Computed values

r²SCAN-L gives Tl-site Zn (Zn_Tl) in YbPdTl (space group P31m) (1 in 9) (remark: doubtful) a density of states within about 0.4 eV of the Fermi level of 0.428 states/eV per atom. r2SCAN predicts that MoRu2Ni (space group P4/mmm) has a density of states within about 0.4 eV of the Fermi level of 0.768 states/eV per atom. PBEsol predicts that Pd-site W (W_Pd) in TaPd2 (space group Immm) (1 in 18) has a density of states within about 0.4 eV of the Fermi level of 0.659 states/eV per atom. HSE06+D3(BJ) predicts that P substituting for Se (6-fold site) in Bi3Se4 (space group R-3m) (1 in 16) has a density of states within about 0.4 eV of the Fermi level of 0.287 states/eV per atom. r2SCAN predicts that a neutral Te vacancy (V_Te) in Sc6CuTe2 (space group P-62m) (27-atom cell) has a density of states within about 0.4 eV of the Fermi level of 1.126 states/eV per atom. OFR2 gives Nb2W2S7Te (space group P3m1) a density of states within about 0.4 eV of the Fermi level of 0.442 states/eV per atom. mBEEF gives Hf-site Nb (Nb_Hf) (site 1 of 3) in HfTaC2 (space group P3m1) (1 in 9) a density of states within about 0.4 eV of the Fermi level of 0.253 states/eV per atom. r²SCAN+SOC gives a neutral native In interstitial (In_i) in Y3IrPtAgIn3 (space group P3) (27-atom cell) a density of states within about 0.4 eV of the Fermi level of 0.467 states/eV per atom. PBEsol predicts that Ti-site Mn (Mn_Ti) (site 1 of 2) in ZrTi2N3 (space group P-3m1) (8.33% Mn) has a density of states within about 0.4 eV of the Fermi level of 0.410 states/eV per atom, a spin polarisation near the Fermi level of 9.40 %, a net spin moment of the cell of 3.974 μB and a largest spin moment on one atom of 3.198 μB. HSEsol predicts that As-site Ge (Ge_As) in Cu9SbAs2S12 (space group I-42m) (1 in 4) has a density of states within about 0.4 eV of the Fermi level of 0.202 states/eV per atom. MS0 gives Ba2Ti5O9 (space group P4/mmm) a density of states within about 0.4 eV of the Fermi level of 0.318 states/eV per atom. r²SCAN+rVV10 gives a neutral H interstitial in GeS (space group Amm2) (24-atom cell) a density of states within about 0.4 eV of the Fermi level of 0.143 states/eV per atom. BEEF-vdW gives Ti2TaAl9 (space group C2/m) a density of states within about 0.4 eV of the Fermi level of 0.356 states/eV per atom. r²SCAN+SOC predicts that As-site Si (Si_As) in Ag3AsSe4 (space group P-43m) (1 in 4) has a density of states within about 0.4 eV of the Fermi level of 0.414 states/eV per atom. mBEEF gives a neutral interstitial N atom (N_i) in CaPt3B (space group P-6m2) (30-atom cell) a density of states within about 0.4 eV of the Fermi level of 0.293 states/eV per atom. LDA predicts that Ca substituting for Mg in Mg3Ir2CuIn3 (space group P-62m) (1 in 9) has a density of states within about 0.4 eV of the Fermi level of 0.418 states/eV per atom. r2SCAN predicts that Ba4Mg4Al3Ga (space group I4mm) has a density of states within about 0.4 eV of the Fermi level of 0.699 states/eV per atom and an energy of mixing from BaMgGa and BaMgAl in the P4/nmm structure of 0.932 meV/atom. optB88-vdW predicts that Zr-site Al (Al_Zr) in ordered Zr0.5Ti0.5Se2 (space group P2/m) (1 in 4) has a density of states within about 0.4 eV of the Fermi level of 0.236 states/eV per atom. HSE06 predicts that In-site Ta (Ta_In) in Bi2Te3-type indium sesquitelluride (1 in 14) has a density of states within about 0.4 eV of the Fermi level of 0.159 states/eV per atom. SCAN gives LaAu (space group Pnma) a density of states within about 0.4 eV of the Fermi level of 0.787 states/eV per atom. PBEsol predicts that Fe-site Co (Co_Fe) (next to 4 Al, 6 Fe and 4 Si) in Fe3AlSi2 (space group P4/mmm) (1 in 12) has a density of states within about 0.4 eV of the Fermi level of 0.522 states/eV per atom. r2SCAN predicts that Ni-site Co (Co_Ni) (site 4 of 5) in WNi12Zn3 (space group P4/mmm) (8.33% Co) has a density of states within about 0.4 eV of the Fermi level of 0.728 states/eV per atom, a spin polarisation near the Fermi level of -52.33 %, a net spin moment of the cell of 4.033 μB and a largest spin moment on one atom of 1.115 μB. OFR2 gives Sc-site Y (Y_Sc) in Sc2ZnAl (space group P4/mmm) (25% Y) a density of states within about 0.4 eV of the Fermi level of 0.600 states/eV per atom. N12 predicts that TiVNi2Si4 (space group I4/mmm) has a density of states within about 0.4 eV of the Fermi level of 0.630 states/eV per atom.